Simulation summary

1. L12 FeNi₃(111) surface, film thickness 6.0 Å: SevenNet-0 (machine-learned potential) specific surface energy 1.75 J m⁻²